Computed values

[r2SCAN] chalcopyrite BeGeP2: density = 3.41 g/cm³, energy above competing phases = -41 meV/atom, cohesive energy = 3.95 eV/atom